Cs2FI (R-3m, #166) / DFT (PBE) (remark: without LO-TO splitting) / highest zone-center phonon frequency: 128 cm-1
rock-salt lanthanum arsenide, -1.5% equibiaxial strain in (110) / PBE+D4 (remark: doubtful) / density of states within about 0.2 eV of the Fermi level: 0.119 states/eV per atom
In5GaSe5S (P3m1, #156) / SevenNet-l3i5+D3(BJ) (machine-learned potential) / lowest optical phonon at the zone centre (negative if imaginary): 13.77 cm⁻¹
Rb2VPAs (Immm, #71) / DFT (PBE) / density of states at the Fermi level: 0.417 states/eV per atom / spin polarisation near the Fermi level: 24.35 % / largest spin moment on one atom: 1.696 μB
ZrTi2N3 (I4/mmm, #139) / DFT (PBEsol) / volume: 10.3 Å³/atom
Ir2NiSi6 (I4/mmm) / PET-OMat-S (machine-learned potential) / formation energy: -0.46 eV/atom
ordered Mg0.375Zn0.625S0.5Se0.5 (Pm, #6), uniaxial strain ε = -1.5% along [010] / DFT (PBEsol) / theoretical smallest direct gap: 1.740 eV
InScO3 (R32, #155), under +2.25% shear between [1-100] and [0001] / DFT (PBEsol) / theoretical band gap: 2.82 eV
Au2In (I4/mmm) / MACE-MPA-0 (machine-learned potential) / volume: 20.0 Å³/atom
Ti4CoNiCu2 (P4mm), +1.2% biaxial strain in the (110) plane / DFT (PBE) / density of states within about 0.2 eV of the Fermi level: 0.888 states/eV per atom / spin polarisation near the Fermi level: -17.70 % / largest spin moment on one atom: 1.062 μB / energy relative to the unstrained cell: 2.778 meV/atom / mean in-plane stress, positive in tension: 2.756 GPa
Ni3Si5P (P3m1, #156) / DFT-LDA / volume: 12.8 Å³/atom
chalcostibite CuSbS2 (Pnma), +0.8% biaxial strain in the (001) plane / DFT (PBE) (remark: doubtful) / mean electron effective mass: 0.42 m_e
BiAgO2 (R-3m, #166) / DFT (PBEsol) / elastic constant C33: 202.0 GPa / elastic constant C44: 6.16 GPa / Poisson's ratio (Hill average): 0.418
ordered WS0.25Se1.75 (P3m1, #156) / rev-vdW-DF2 / mean electron effective mass: 0.54 m_e
Pt2GeSi (Pmma), -1.5% biaxial strain in the (001) plane / DFT (PBE) / volume: 15.4 Å³/atom
marcasite-type iron diphosphide / PBEsol0 / theoretical band gap: 2.34 eV; vs expt.: band gap 0.37 eV
NbMoS4 (P-6m2, #187), external pressure of 0.5 GPa / PBE+D3(BJ) / volume: 17.8 Å³/atom
HfSTe, two-dimensional crystal / DFT (PBE) (remark: doubtful) / electron affinity: 4.62 eV
Nb2WVO8 (C2/m, #12) / DFT (PBEsol) (remark: not the ground state) / net magnetic moment: 0.18 μB/atom
rhodium aluminide (P3m1, #156) / DFT (PBEsol) / resistivity times mean free path, ρλ (in the basal plane): 5.892 10⁻¹⁶ Ω m² / resistivity times mean free path, ρλ (along c): 20.47 10⁻¹⁶ Ω m²
WMoS3Se (P3m1), +1% biaxial strain in the (0001) plane / PBE+D3(BJ) / volume: 18.2 Å³/atom
Fe6PtCo (P4/mmm, #123), +1.5% equibiaxial strain in (110) / DFT (PBEsol) / theoretical band gap: 0.00 eV
MnRu3Si3 (Pnma, #62) / DFT (PBE) / largest spin moment on one atom: 1.760 μB
Nb2O5 (Pmm2), +1% biaxial strain in the (010) plane / DFT-LDA / hole mass (harmonic mean over directions): 1.866 m_e